[r2SCAN+rVV10] clean (111) surface of copper, surface Cu atom (bonded to 9 Cu, and to C of the adsorbate; 0.1 Å above the adsorbate-free surface's top heavy atom) beside intact adsorbed (1,3-cyclohexadiene)(methylcyclopentadienyl)iridium, at a coverage of 0.67/nm² (remark: partly dissociated, with a bond stretched by over 18%): shortest bond length Cu-Cu = 2.49 Å, longest bond length Cu-Cu = 2.62 Å, bond length Cu-C (to the adsorbate) = 2.27 Å